thallium titanium sulfide (TlTiS₂) (space group P-3m1) by DFT (r2SCAN) -> ρ 6.18 g/cc, energy relative to the most stable decomposition products 0 meV per atom, atomisation energy per atom 4.38 eV atom⁻¹, density of states at the Fermi level 0.55 per eV per atom
CsLi2AcF6 (space group Fm-3m) by DFT (r2SCAN) -> ρ 6.35 g/cc, energy relative to the most stable decomposition products 146 meV per atom, atomisation energy per atom 4.80 eV atom⁻¹
NaBe2(BO3)F2 (space group P21) by DFT (r2SCAN) -> ρ 2.51 g/cc, energy relative to the most stable decomposition products 15 meV per atom, atomisation energy per atom 5.77 eV atom⁻¹
ordered K₀.₅Na₀.₅Br (space group R-3m) by r2SCAN+rVV10 -> ρ 3.06 g/cc, energy relative to the most stable decomposition products 13 meV per atom, atomisation energy per atom 3.13 eV atom⁻¹